First-principles data

Mn adatom on a free-standing 1H-WS2 monolayer containing a single top-layer S vacancy was studied in RPBE on r2SCAN+rVV10 geometries (remark: the same calculation in r2SCAN+rVV10 missed its lab check), where its depth of the deepest binding site below the free-atom energy (positive if bound) equals 2.59 eV, its transition-state energy for penetration relative to the free atom equals 2.41 eV, its relative energy of the deepest site (zero: adatom on pristine sheet) equals -2.64 eV and its ΔETS for passing through the sheet (ref. adatom on pristine sheet) equals 2.36 eV. Tricarbonyl(trimethylenemethane)ruthenium adsorbed on a full inhibitor layer of aniline (bound by aniline → C6H6N* + ½ H2; 2.6 per nm²) on bare Mo(110) slab (1.54 nm² periodic slab model) was studied in r2SCAN+rVV10 (remark: not checked against measurements), where its E_ads of the molecule (negative = bound) equals -0.54 eV. the gas-phase ion-pair formation e⁻ + GeCl2(OMe) → GeCl2⁻ + OCH3⁺ (rearranged) + e⁻ was studied in r2SCAN-D4//ωB97X-D3(BJ) (remark: not checked against measurements), where its thermochemical threshold Eth(0 K) equals 7.61 eV. dissociation of adsorbed CH2NH into adsorbed CH2N and an adsorbed H atom on Si-terminated PtSi(011) (axes b < a < c) was studied in harmonic transition-state theory on optB88-vdW//rev-vdW-DF2 (remark: the same calculation in rev-vdW-DF2 missed its lab check on barriers), where its log10 of the forward rate constant in s⁻¹ at 200 °C equals -0.4, its log10 of the forward rate constant in s⁻¹ at 300 °C equals 2.1, its log10 of the forward rate constant in s⁻¹ at 400 °C equals 3.8, its log10 of the site-normalized backward rate constant in s⁻¹ at unit coverages, 300 °C equals 1.6 and its log10 γ at 300 °C, γ = reaction probability per gas-surface collision equals 0.0. An O vacancy (3.8 Å into the amorphous SiO2 from the electrode's outer plane; nearest its centre are Si at 1.3 Å, Si at 1.4 Å and O at 2.3 Å) in a stack of TiN(001)–amorphous SiO2–TiN(001) junction with O added at an areal density of 1.7 nm⁻² was studied in PBEsol on r2SCAN geometries (remark: atoms' shifts narrowly missed their lab check; one small model of the interface), where its defect-induced Si 2p BE shift in the initial-state approximation (one atom, 3.3 Å from the defect center) equals 0.10 eV, its defect-induced O 1s BE shift in the initial-state approximation (one atom, 3.4 Å from the defect center) equals -0.03 eV, its defect-induced O 1s BE shift in the initial-state approximation (one atom, 3.5 Å from the defect center) equals 0.09 eV, its defect-induced Si 2p BE shift without final-state effects (one atom 3.5 Å from the defect center, lower signed value of the 2 site types there) equals -0.04 eV, its defect-induced initial-state Si 2p binding-energy shift for one atom 3.5 Å from the defect center (higher-valued of 2 site types at that distance) equals 0.06 eV and its defect-induced N 1s BE shift in the initial-state approximation (one atom, 3.9 Å from the defect center) equals -0.01 eV. Within PBEsol ΔSCF on r2SCAN+rVV10 geometries, a surface O atom (bonded to H and Si, and to Zr of the adsorbate; level with the adsorbate-free surface's top heavy atom) beside reacted Zr(NMe2)4 (turned into C8H26N4Zr (with H2 from the slab, on O)) on α-cristobalite SiO2(101) with 4.9 single silanols per nm² (coverage 0.61 per nm²) (remark: its lab check passed, but had no case like this; other products may be lower) is found to have a BE(O 1s) relative to E_vac of the surface prior to adsorption (single-line experimental calibration) of 539.16 eV and a ΔEB(O 1s) relative to the substrate line of 1.21 eV. Within PBEsol ΔSCF on r2SCAN+rVV10 geometries, a C atom (in C14H17Ru; bonded to 2 H and 2 C; one of 2 alike) of the adsorbed product of the step Ru(EtCp)2 → C14H17Ru* + H* (Ru(EtCp)2 dissociates at a C-H bond of an ethyl's CH3) on Ru(0001) (clean surface) (surface concentration Γ = 0.99 nm⁻²) (remark: not checked against measurements; the product may have lower forms; the hole is probably overscreened in this small cell; a charge-transfer final state, so the main line may lie higher) is found to have a core-level C 1s binding-energy shift (relative to C bonded to 2 H and 2 C in gaseous Ru(EtCp)2, after adding the adsorbate-free surface's work function) of 0.83 eV. Within B3LYP-D4/C-PCM, the intermediate state in Sc-O bond cleavage by HCl(aq) in Sc2O3 modeled as the cluster Sc(OH)2(H2O)-OSc(OH)2(H2O) (3 further explicit waters, etchant at 1 mol/L, its parts already together, a path on which the metal first binds the new group; at this point: with the bond whole and a new group other than water on the metal) is found to have a Sc(central)–O(leaving) bond length of 2.101 Å, a d(Sc–Cl) of the new bond of 2.608 Å and a ∠(new ligand–central atom–leaving group) of 91 °. [PtCl6]²⁻(aq) (octahedral coordination, spin singlet) was studied in B3LYP-D4/C-PCM with no outer waters, where its maximum harmonic vibrational wavenumber equals 315 cm^-1. Within r2SCAN+rVV10 on rescaled rev-vdW-DF2 geometries, Ni(100) (FM state) with Ru on one Ni site 3.4 Å deep (remark: the same calculation in rev-vdW-DF2 missed its lab check on pure metals) is found to have a ΔE for host + Ru(s) → host with Ru replacing one Ni + Ni(s, ferromagnetic) of 0.51 eV and an impurity segregation energy, E(this site) − E(same site type 5.2 Å deep) of 0.09 eV. Within r²SCAN, an O atom (bonded to 1 In, 1 Ga and 2 Zn; 3.08 Å from the defect) at interstitial H (charge -1; as a hydroxyl; nearest metals Zn at 2.4 Å, Zn at 2.7 Å, In at 2.7 Å, In at 2.7 Å and In at 2.8 Å) in amorphous 1:3:6 indium-gallium-zinc oxide (remark: such values missed their lab check; a learned potential made the glass; metals trap two of the electrons, and in HSE06 such forms are almost never as stable as charge +1; includes a lasting rearrangement of the glass) is found to have a ¹⁷O NMR quadrupolar coupling parameter C_Q of -2.03 MHz and an EFG tensor asymmetry of 0.48. Within ωB97M-V//PBE0-D3(BJ), the gas-phase reaction Al(CH3)Cl2 → AlCl + CH3Cl (remark: this method missed its lab check on main-group barriers; the program warned about an electronic state) is found to have a single-step activation enthalpy at 298 K of 433.0 kJ/mol. an isolated pair of neutral Mg atoms (lowest electronic state found, head-on collision, by centre-of-mass energy) was studied in scalar-relativistic PBE0 (remark: not checked against measurements), where its closest-approach distance at 1 eV equals 2.407 Å, its closest-approach distance at 3 eV equals 2.035 Å, its closest-approach distance at 10 eV equals 1.491 Å, its closest-approach distance at 30 eV equals 1.083 Å, its closest-approach distance at 100 eV equals 0.796 Å and its closest-approach distance at 300 eV equals 0.572 Å. a near-interface N vacancy with incorporated F in the Si3N4/Si(001) stack (Si side of interface 1, d = 0.1 Å) was studied in HSE06 (remark: one site in one model; not checked against measurements), where its binding energy (positive if bound) relative to interstitial F 4.5 Å into the amorphous Si3N4 (Fermi level at the VBM of Si) equals 2.99 eV, its binding energy (positive if bound) relative to interstitial F 4.5 Å into the amorphous Si3N4 (Fermi level at mid-gap of Si) equals 2.65 eV and its binding energy (positive if bound) relative to interstitial F 4.5 Å into the amorphous Si3N4 (Fermi level at the CBM of Si) equals 1.76 eV. an isolated neutral C–Au atom pair (putative electronic ground state) was studied in scalar-relativistic r2SCAN, where its HOMO energy at 0.2 Å equals -5.47 eV, its HOMO energy at 0.25 Å equals -5.41 eV, its HOMO energy at 0.3 Å equals -5.06 eV, its HOMO energy at 0.35 Å equals -4.74 eV, its HOMO energy at 0.4 Å equals -4.59 eV and its HOMO energy at 0.45 Å equals -4.50 eV. an isolated neutral Cu–La atom pair (lowest-energy state found, separate α and β spatial orbitals) was studied in scalar-relativistic r2SCAN, where its expectation value of S² at a separation of 0.3 Å equals 1.00, its expectation value of S² at a separation of 0.35 Å equals 1.00, its expectation value of S² at a separation of 0.4 Å equals 1.01, its expectation value of S² at a separation of 0.45 Å equals 6.00, its expectation value of S² at a separation of 0.5 Å equals 6.01 and its expectation value of S² at a separation of 0.6 Å equals 6.01. gas-phase ligand exchange between Ni(CH2CHCH2)2 and Zn(C2H5)2 to form Ni(CH2CHCH2)(C2H5) and Zn(CH2CHCH2)(C2H5) was studied in ωB97M-V//ωB97X-D3(BJ) (remark: not checked against measurements), where its ΔrH(298 K) equals 90.2 kJ/mol, its ΔG_rxn (100 °C, 1 bar) equals 81.9 kJ/mol, its ΔG_rxn (200 °C, 1 bar) equals 79.9 kJ/mol, its ΔG_rxn (300 °C, 1 bar) equals 77.9 kJ/mol and its ΔG_rxn (400 °C, 1 bar) equals 76.0 kJ/mol. Within GGA-PBEsol, Hf0.5Zr0.5O2 with the monoclinic P21/c structure, Ba acceptors on 6.25% of the cation sublattice, O-site vacancies (3.12%) providing charge compensation (εxx = εyy = -2% referred to the polar phase's (001) plane, this phase's own lowest-energy orientation, one SQS realization, Hf15Zr15Ba2O62) (remark: not checked against measurements) is found to have a mean static dielectric constant at fixed strain of 19.0, a zero-frequency out-of-plane permittivity, strain-clamped, with the long axis along the film normal and an in-plane twofold axis of 16.8, a one third of the trace of the optical dielectric tensor of 5.14, a minimum principal value of the static relative permittivity tensor at fixed strain of 16.2, an intermediate principal low-frequency dielectric constant at constant strain, ionic plus electronic of 20.3 and a highest principal static k value at fixed strain of 20.6. The reaction HfCp(NMe2)3 → C11H22HfN3* + H* (by C-H scission; HfCp(NMe2)3 = (cyclopentadienyl)tris(dimethylamido)hafnium) at a full inhibitor layer of hexanethiol (bound by HexSH → C6H13S* + ½ H2; 6.1 per nm²), less one molecule per cell, on bare W(110) slab (surface cell area 1.48 nm², p = 10 Pa) was studied in transition-state theory on r2SCAN+rVV10 (remark: not checked against measurements; from a constrained structure, not a true saddle; the inhibitors move aside, over an unknown barrier; the reference layer relaxed to a lower form; with estimated vibrations), where its Arrhenius activation energy of the reaction from the adsorbed state at 250 °C equals 5.45 eV, its base-10 logarithm of the Arrhenius A factor for reaction from the adsorbed precursor state in s⁻¹ at 250 °C equals 8.2, its log10 of the rate constant from the adsorbed state in s⁻¹ at 250 °C equals -44.3 and its base-10 logarithm of the reactive sticking coefficient, 250 °C equals -57.1. An Y-on-B substitution in hexagonal BN was studied in DD-RSH-CAM (remark: a charge may not be stable), where its (+2/+1) double donor level above the valence band equals 0.14 eV and its (+2/+1) double donor level below the conduction band equals 6.59 eV. Within harmonic transition-state theory on optB88-vdW//rev-vdW-DF2, CH3CH2C(O)CHCCC* → CH3CHC(O)CHCCC* + H* on Ir(211) (remark: the same calculation in rev-vdW-DF2 missed its lab check on barriers) is found to have a log10 of the forward rate constant in s⁻¹ at 200 °C of 4.8, a log10 of the forward rate constant in s⁻¹ at 300 °C of 6.1, a log10 of the forward rate constant in s⁻¹ at 400 °C of 7.0 and a log10 of the site-normalized backward rate constant in s⁻¹ at unit coverages, 300 °C of 2.8. Within transition-state theory on r2SCAN+rVV10, the reaction [C5H7O2]* + Hf(MeCp)2Me(OMe) → Me* + [C5H7O2]Hf(MeCp)2(OMe)* (Hf(MeCp)2Me(OMe) = methoxo(methyl)bis(methylcyclopentadienyl)hafnium) at a full inhibitor layer of acetylacetone (enol) (bound by Hacac → C5H7O2* + ½ H2; 2.7 per nm²) on bare Cu(111) slab (surface cell area 1.48 nm², p = 10 Pa) (remark: not checked against measurements; from a constrained structure, not a true saddle; the true top may be higher; with estimated vibrations) is found to have an Arrhenius activation energy of the reaction from the adsorbed state at 250 °C of 0.88 eV, a base-10 logarithm of the Arrhenius A factor for reaction from the adsorbed precursor state in s⁻¹ at 250 °C of 11.6, a log10 of the rate constant from the adsorbed state in s⁻¹ at 250 °C of 3.1 and a base-10 logarithm of the reactive sticking coefficient, 250 °C of -10.2. an isolated neutral B–Cr atom pair (lowest electronic state found, head-on collision, vs. center-of-mass energy) was studied in scalar-relativistic r2SCAN (remark: not checked against measurements), where its closest-approach distance at 1000 eV equals 0.310 Å and its closest-approach distance at 3000 eV equals 0.1877 Å. Within r²SCAN, polar orthorhombic (Pca21) HfO2 with Gd on 12.5% of the cation sites and Ta on 12.5% of the cation sites (stress-free, one quasi-random Hf24Gd4Ta4O64 cell, uniform polarization reversal with oxygen crossing the cation planes, through Pbcm) (remark: not checked against measurements) is found to have an energy barrier to polarisation reversal, ΔEb of 151.8 meV per formula unit, an end-point energy difference of the switching path (final minus initial) at fixed dopant arrangement of 0.5 meV per formula unit and a c-axis spontaneous polarization, half the polarization change on switching of 69.2 μC/cm2.